First-principles data

Crystal & Symmetry & Method & Remark & ΔE$_f$ [eV/atom] \\
\hline
monoclinic BiCaClS$_2$ & C2/m & AM05 & - & -1.27 \\
Sr2Au3Ge & R-3m & MACE-MPA-0 (machine-learned potential) & - & -0.54 \\
rhombohedral CoSi$_2$Zr & R-3m & GGA-PBEsol & - & -0.82 \\
monoclinic CoInK$_2$O$_4$ & Cm & r²SCAN+rVV10 & doubtful: it includes the strain energy of another functional's geometry & -1.45 \\